{"compound": "Si", "space_group": "Fd-3m", "system": "oxygen interstitial at the Lomer edge dislocation, Burgers vector 1/2⟨110⟩, line along ⟨110⟩, glide plane (001), core structure: 5/7 ring, one defect per 15.4 Å of line", "method": "r2SCAN meta-GGA", "remark": "this method missed its lab check; the crystal between the cell's cores is strongly sheared", "segregation energy to the dislocation for charge state 0, sign chosen so that positive means attraction [eV]": 1.50}
{"compound": "SiC", "space_group": "P6_3mc", "system": "Al_Si at the Si core of the basal-plane 90° Shockley partial dislocation, 4H polytype, Burgers vector 1/3⟨1-100⟩, line along ⟨11-20⟩, glide plane (0001), core structure: glide set, with the double-period reconstruction, one defect per 12.3 Å of line", "method": "dielectric-dependent r2SCAN hybrid on r2SCAN geometries", "remark": "the same calculation in r2SCAN missed its lab check in Si", "segregation energy to the dislocation for charge state -1, sign chosen so that positive means attraction [eV]": 0.59}
{"compound": "GaN", "space_group": "P6_3mc", "system": "In_Ga at a c-type screw threading dislocation, b = [0001], line direction [0001], lowest-energy core found, one defect every 10.4 Å along the line", "method": "r2SCAN meta-GGA", "remark": "this method missed its lab check in Si", "segregation energy to the dislocation for charge state 0, sign chosen so that positive means attraction [eV]": 0.68}
{"compound": "GaAs", "space_group": "F-43m", "system": "Ga-site C at a perfect (undissociated) screw dislocation, Burgers vector 1/2⟨110⟩, line along ⟨110⟩, core structure: glide set, reconstructed with a double period, one defect per 16.0 Å of line", "method": "HSE06 on r2SCAN geometries", "remark": "the same calculation in r2SCAN missed its lab check in Si", "binding energy to the dislocation (positive = attractive) at a Fermi level 0.17 eV above the VBM [eV]": 1.08, "binding energy to the dislocation (positive = attractive) at a Fermi level 1.16 eV above the VBM [eV]": 1.96}